Calculated properties

- NbAg3S2TeSe (space group No. 8): DFT-r2SCAN smallest first-neighbour distance of tellurium 2.737 angstrom, distance from tellurium to the furthest atom in its first coordination sphere 2.754 angstrom
- PbSn2GeSe2Te2 (space group No. 6): r²SCAN+rVV10 smallest first-neighbour distance of tellurium 2.716 angstrom, distance from tellurium to the furthest atom in its first coordination sphere 3.664 angstrom
- alpha-As2Te3 (space group No. 12): HSE06+D3 smallest first-neighbour distance of tellurium 2.624 angstrom, distance from tellurium to the furthest atom in its first coordination sphere 3.277 angstrom
- HfCaNa2Te4 (space group No. 10): DFT-HSE06 smallest first-neighbour distance of tellurium 2.890 angstrom, distance from tellurium to the furthest atom in its first coordination sphere 3.361 angstrom
- LaIn2BiTe4 (space group P2/m): DFT-r2SCAN smallest first-neighbour distance of tellurium 3.202 angstrom, distance from tellurium to the furthest atom in its first coordination sphere 3.399 angstrom
- Hg4Be2TeSe5 (space group No. 8): DFT-HSE06 smallest first-neighbour distance of tellurium 2.444 angstrom, distance from tellurium to the furthest atom in its first coordination sphere 2.773 angstrom
- Zn4S2SeTe (space group No. 6): DFT-r2SCAN smallest first-neighbour distance of tellurium 2.577 angstrom, distance from tellurium to the furthest atom in its first coordination sphere 2.614 angstrom
- VCu2TeS3 (space group No. 8): r²SCAN+D3(BJ) smallest first-neighbour distance of tellurium 2.541 angstrom, distance from tellurium to the furthest atom in its first coordination sphere 2.550 angstrom